Simulation summary

[transition-state theory on r²SCAN+rVV10] methylated amorphous SiO2 (a model of SiOCH), with 2.8 Si-CH3 and 1.4 OH per nm², tricarbonyl(trimethylenemethane)ruthenium adsorbed on a full inhibitor layer of tris(dimethylamino)(methyl)silane (bound by SiMe(NMe2)3 + H* → SiC5H15N2* + C2H7N; 0.7 per nm²), 1.45 nm² cell, gas at 10 Pa (remark: not checked against measurements; one patch of a glass that a learned potential made; the slab may have a lower form; with estimated vibrations): log10 of the equilibrium fractional coverage by the intact molecule, ignoring reactions (250 °C) = -9.1
[transition-state theory on rev-vdW-DF2//r²SCAN+rVV10] NH2/NH-terminated amorphous Si3N4 (4.3 NH2/nm², 4.3 NH/nm²), MoO2Cl2 adsorbed on a full inhibitor layer of butyltrihydroxysilane (bound by Si(nBu)(OH)3 + NH2* → SiC4H11O3* + NH3; 3.4 per nm²), supercell area 1.16 nm², p_gas = 10 Pa (remark: not checked against measurements; one patch of a glass that a learned potential made; the slab has a lower form; with estimated vibrations): log10 of the equilibrium fractional coverage by the intact molecule, ignoring reactions (400 °C) = -11.4
[transition-state theory on optB88-vdW//r²SCAN+rVV10] clean W(110), methoxo(methyl)bis(methylcyclopentadienyl)hafnium adsorbed on a full inhibitor layer of butanal (bound by butanal → C4H7O* + ½ H2; 4.0 per nm²), supercell area 1.48 nm², p_gas = 10 Pa (remark: not checked against measurements; with estimated vibrations): log10 of the equilibrium fractional coverage by the intact molecule, ignoring reactions (250 °C) = -6.6